Calculated properties

Tantalum-site tungsten (W_Ta) in double perovskite barium lutetium tantalate (1 in 4) was studied in HSE06, where its net spin magnetization integrated over the cell equals 1 μB and its largest local spin magnetic moment μ_spin equals 0.724 μB.
a (11-20)-oriented HfTaSi2C4 surface in P3m1 (6.5 Å film) was studied in r2SCAN, where its calculated E_gap equals 0.80 eV.